With PBEsol, we obtain for Li2TaAsO6 (R3) (on the lattice of Li2TaNbO6) a calculated lowest direct bandgap of 2.584 eV.
Calculations on TaVCN (Pmm2) (at 4 GPa) with PBE yield a lattice constant a of 2.776 Å, a lattice constant b of 2.902 Å, a c of 4.984 Å, a mass density of 10.67 g/cc, an average nearest-neighbor distance of 2.159 Å and a mean distance d_avg of the 6 nearest atoms from the Ta site of 2.193 Å.
Calculations on HfSSe (P3m1) ([1-100] axis strained uniaxially by -1.5%) with GW (G0W0 from PBE) yield a calculated band-gap energy of 1.08 eV.
With PET-OMat-S (machine-learned potential), we obtain for KVH3 (Pm-3m) an average volume per atom of 12.1 Å³/atom.
With LDA (VWN), we obtain for wurtzite magnesium telluride (P63mc) ([1-100] axis strained uniaxially by +3%) an electron effective mass m* of 0.16 m_e.
Calculations on W7Mo (P-4m2) with PBEsol yield an average volume per atom of 15.9 Å³/atom.
Calculations on Cd4S3Se (P3m1) with r2SCAN yield a compression modulus of 58 GPa.
With AM05, we obtain for Ti3V2N5 (R-3m) (at p = 5 GPa) (remark: doubtful) an electronic density of states near the Fermi level (within about 0.2 eV) of 0.502 states/eV per atom.
Calculations on NbWAl (P-6m2) with PET-OMat-S (machine-learned potential) yield an enthalpy of formation of 0.16 eV/atom.
With PBEsol, we obtain for HfZrO4 (hafnium zirconate) (Pc) a calculated lowest direct bandgap of 3.822 eV.
With LDA, we obtain for MnTe (manganese monotelluride) (I-4m2) a compression modulus of 48 GPa. Experimentally, MnTe (P63/mmc) has a bulk modulus of 54 GPa.
With revPBE, we obtain for InTe (indium(II) telluride) (P63/mmc) (remark: doubtful: it includes the strain energy of another functional's geometry) an enthalpy of formation of -0.23 eV/atom. As measured, InTe (I4/mcm) has a formation enthalpy of -17.2 kcal/mol (298 K).